Computed values

With DFT (PBE), we obtain for Si6C5Ge (Cm) (+2.4% (001) biaxial strain) a longest distance from Ge to its first shell of neighbours of 2.292 Å and a strain normal to the (001) plane of -0.897 %.